SevenNet-l3i5 (machine-learned potential) predicts that MoRu3 (P63/mmc) has a formation energy from the elements of -0.09 eV per atom.
vdW-DF-cx gives Ta5C2N3 (Cm) a DOS within ~0.4 eV of EF of 0.460 states/eV per atom.
rev-vdW-DF2 predicts that a nanosheet of HfSbS4 (C2/m) (thickness of 2 layers) (remark: doubtful) has an electron work function of 6.20 eV.
r2SCAN-L gives a tin-on-aluminum substitution (site 1 of 5) in In2Al5As6Sb (Cm) (site fraction 1/10) a calculated largest energy gap near the Fermi level of 0.727 eV and a calculated energy of the lowest unoccupied state relative to the highest occupied state of 0.000 eV.